Simulation summary

| Formula | Space group | Case | Method | Ionization energy [eV] |
|---|---|---|---|---|
| monoclinic Hf2Sn3S9Se | Cm | two-dimensional crystal, 2 monolayers | HSE06+D3(BJ) | 6.9 |
| rhombohedral Li2CaAg2P2(10-11) surface | R-3m | 10.9 Å thick layer | r²SCAN+SOC | 3.6 |
| BaMgF4 | Cmcm | (010) surface, 21.6 Å film | r²SCAN+SOC | 8.7 |
| GeSiC2 | Ama2 | (100) surface, 5.3 Å film | HSE06 | 5.2 |